* Hf2Pd3Cu3 [R32, rhombohedral]: r2SCAN cell volume per atom 15 A^3/atom